First-principles data

Within HSE06, substitutional C at the SiO2/Si(111) interface, Si site, graded interface model (sheet concentration of 1.95×10¹⁴ atoms/cm²) (remark: energies inside the oxide are probably several eV too high; an idealized interface; this method failed its lab check) is found to have an energy change on moving the impurity from the main interface site to a substitutional site in the silicon interior of 0.37 eV, a substitutional impurity energy in the third atomic plane of silicon, referenced to the principal interface site of 0.02 eV, a dopant energy on the Si lattice site in the second Si atomic layer from the interface, relative to the primary interface site of 0.00 eV and an energy change on moving the impurity from the main interface site to the Si site in the bulk of SiO2 of 4.26 eV.
tellurium substituted for arsenic or phosphorus at the interface between In0.5Ga0.5P and the GaAs(001) substrate (sheet concentration of 1.56×10¹⁴ atoms/cm²) was studied in HSE06, where its energy change on moving the impurity from the main interface site to the As site in the bulk of GaAs equals -0.01 eV, its relative energy E_rel at the arsenic site in the 1st atomic plane of GaAs (main interface site taken as zero) equals -0.01 eV, its solute energy relative to the main interface site (substituted for P, second atomic layer on the In0.5Ga0.5P side) equals 0.00 eV and its energy change on moving the impurity from the main interface site to the P site in the bulk of In0.5Ga0.5P equals 0.00 eV.
Within r2SCAN, fluorine on an interstitial interface site of a TiSi(101) film on Si(001) (sheet concentration of 1.69×10¹⁴ atoms/cm²) (remark: another sort of site lies lower; an idealized interface; this method failed its lab check) is found to have a relative energy of an interstitial in bulk silicon (main interface site as zero) of 1.35 eV, a relative energy of the interface interstitial (main interface site as zero) of 0.00 eV, an energy change on moving the impurity from the main interface site to the Si site in the bulk of TiSi of 1.13 eV and an E(interstitial in TiSi bulk) − E(main interface site) of 1.92 eV.
Li as an interstitial at the interface of Si0.75Ge0.25 on Si(110) (1.19×10¹⁴ per cm²) was studied in r2SCAN (remark: the alloy is an ordered stand-in), where its relative energy of an interstitial in bulk silicon (main interface site as zero) equals 0.06 eV, its relative energy of the interface interstitial (main interface site as zero) equals 0.00 eV and its E(interstitial in Si0.75Ge0.25 bulk) − E(main interface site) equals -0.01 eV.
Pt_Co at the CoSi2(001)/Si(001) interface with 0.5 ML Co (sheet concentration of 1.69×10¹⁴ atoms/cm²) was studied in HSE06 (remark: the contact is strongly strained; an idealized interface; the same calculation in r2SCAN failed its lab check), where its relative energy E_rel at the cobalt site in the 1st atomic plane of CoSi2 (main interface site taken as zero) equals 0.00 eV and its energy change on moving the impurity from the main interface site to the Co site in the bulk of CoSi2 equals 0.15 eV.
F as an interstitial at the interface of NiSi2(111) on Si(111), type A (1.95×10¹⁴ per cm²) was studied in HSE06 (remark: another sort of site lies lower; a nearly equal site gives another shift; this method puts another site lower; a lone dopant may differ; an idealized interface; the same calculation in r2SCAN failed its lab check), where its relative energy of an interstitial in bulk silicon (main interface site as zero) equals 0.39 eV, its relative energy of the interface interstitial (main interface site as zero) equals -0.10 eV, its relative energy E_rel at the silicon site in the 1st atomic plane of NiSi2 (main interface site taken as zero) equals -0.08 eV and its E(interstitial in NiSi2 bulk) − E(main interface site) equals 1.56 eV.
tellurium replacing silicon at the interface between MoSi2(110) and Si(111) (sheet concentration of 1.95×10¹⁴ atoms/cm²) was studied in r2SCAN (remark: the contact is strongly strained; a lone dopant may differ; an idealized interface; this method failed its lab check), where its energy change on moving the impurity from the main interface site to the Si site in the bulk of MoSi2 equals 3.52 eV.
Within HSE06, platinum substitution for nickel at the NiSi(010)/Si(001) interface (sheet concentration of 1.69×10¹⁴ atoms/cm²) (remark: an idealized interface; the same calculation in r2SCAN failed its lab check) is found to have a solute energy relative to the main interface site (substituted for Ni, second atomic layer on the NiSi side) of 0.00 eV and an energy change on moving the impurity from the main interface site to the Ni site in the bulk of NiSi of 0.55 eV.
Within HSE06, fluorine on an interstitial interface site of a NiGe(101) film on Ge(111) (sheet concentration of 1.79×10¹⁴ atoms/cm²) (remark: another sort of site lies lower; an idealized interface; the same calculation in r2SCAN failed its lab check) is found to have a relative energy of an interstitial in bulk germanium (main interface site as zero) of 1.75 eV, a relative energy of the interface interstitial (main interface site as zero) of 0.00 eV and an E(interstitial in NiGe bulk) − E(main interface site) of 2.93 eV.
indium replacing silicon at the interface between ZrSi2(010) and Si(001) (sheet concentration of 1.69×10¹⁴ atoms/cm²) was studied in r2SCAN (remark: the contact is strongly strained; an idealized interface; this method failed its lab check), where its E(Si site, ZrSi2 atomic layer 3) − E(main interface site) equals 0.16 eV and its energy change on moving the impurity from the main interface site to the Si site in the bulk of ZrSi2 equals -0.42 eV.
Within r2SCAN, interstitial F at the AlN/GaN(0001) interface (sheet concentration of 2.85×10¹⁴ atoms/cm²) is found to have an E(interstitial in GaN bulk) − E(main interface site) of 0.46 eV, a relative energy of the interface interstitial (main interface site as zero) of 0.00 eV and an E(interstitial in AlN bulk) − E(main interface site) of 0.18 eV.
Within HSE06, Al-for-Si substitution at the C49-TiSi2(131)//Si(111) interface (sheet concentration of 1.3×10¹⁴ atoms/cm²) (remark: an idealized interface; the same calculation in r2SCAN failed its lab check) is found to have an energy change on moving the impurity from the main interface site to a substitutional site in the silicon interior of 1.45 eV, a substitutional impurity energy in the third atomic plane of silicon, referenced to the principal interface site of 0.98 eV, an E(X_Si, first atomic layer of C49-TiSi2) − E(X, main interface site) of 0.00 eV and a substitutional impurity energy on the Si site in bulk C49-TiSi2, relative to the main interface site of 0.18 eV.